First-principles data

| Compound | Case | Functional | Remark | Result |
|---|---|---|---|---|
| a-SiO₂ (1 OH per 6 Si, Si₃₆O₇₅H₆ supercell) | reaction Si-O + HF → Si-F + H-O of one molecule with one Si-O bond, single reaction site picked for a low TS: breaking bond 1.64 Å, first shell of attacked Si 4 O, first shell of leaving O 2 Si, angle at leaving atom 120° | rev-vdW-DF2 on r²SCAN+rVV10 geometries | barely checked against measurements; the glass is a bond-switching model; probably about 0.2 eV too low, to judge by coupled cluster on molecules; counted from a lower form of the glass | TS energy (relative to the isolated molecule and bare glass) 0.56 eV |
| gaseous Zn(Me-amd)2 | name: bis(N,N'-dimethylacetamidinato)zinc | ωB97X-D3(BJ) | - | center–ligand internuclear distance R(Zn–N) 2.046 Å; min ∠N-Zn-N 66 °; max. bond angle N-Zn-N 135 ° |
| I⁻ production by DEA to gas-phase CHClI with CHCl as the neutral fragment | - | B2GP-PLYP-D3(BJ)//ωB97X-D3(BJ) | not checked against measurements; a ground state's spin is unsure | thermodynamic threshold (T = 0 K) -0.49 eV |
| the gas-phase ligand exchange Ga(CH3)3 + SiH3N(CH3)2 → Ga(N(CH3)2)(CH3)2 + SiH3CH3 | - | PBE0-D3(BJ)//ωB97X-D3(BJ) | not checked against measurements | ΔH‡ (298 K, singlet path, vs. separated reactants) 43.6 kJ mol⁻¹ |
| hexagonal close-packed ruthenium | r²SCAN geometry | r²SCAN + Boltzmann transport with a constant mean free path | this method missed its lab check | apparent carrier concentration from the magnitude of the mean Hall coefficient at 295 K 24.4 ×10²² cm⁻³; Hall mobility per nm of mean free path at 295 K 0.555 cm²/Vs |
| (110) surface of molybdenum with a 2×1 superstructure of oxygen in threefold hollows at half-monolayer coverage | surface Mo atom (bonded to 2 O and 10 Mo, and to Cl of the adsorbate; 1.1 Å below the adsorbate-free surface's top heavy atom) beside reacted BCl3 (split into BCl2 (on Mo and O) and Cl (on Mo)), surface coverage 0.89 nm⁻² | r²SCAN+rVV10 | other products may be lower | distance from Mo to its nearest bonded O neighbour 2.08 Å; longest Mo-O bond distance 2.10 Å; shortest Mo–Mo bond length 2.69 Å; maximum Mo–Mo bond length 3.18 Å; Mo–Cl bond length to the adsorbate 2.56 Å |
| silicon (100)-(2×1) with a single hydrogen on each dimer atom | etch step (*Si)2(*SiH)SiH + CF2(g) → (*Si)2SiH-CF2-*SiH (CF2 inserting into the Si-Si dimer bond), surface unit cell of 1.18 nm² | HSE06-D3(BJ)//r²SCAN+rVV10 with a ωB97M-V cluster correction | r2SCAN+rVV10 missed its lab check on barriers | activation energy Ea, referenced to the adsorbed state 0.85 eV; apparent activation barrier relative to the separated reactants 0.69 eV; reverse activation barrier, Ea,rev 3.05 eV; effective activation energy Ea,eff (largest uphill climb from any state to a later one) 0.85 eV |
| InGaZnO₄ quenched into the amorphous state at 3 K ps⁻¹ | O atom (bonded to 1 In and 2 Ga at 1.84 to 2.18 Å), pristine, quenched model 3 | r2SCAN | such values missed their lab check; a learned potential made the glass | C_Q(¹⁷O) 5.47 MHz; ηQ 0.11 |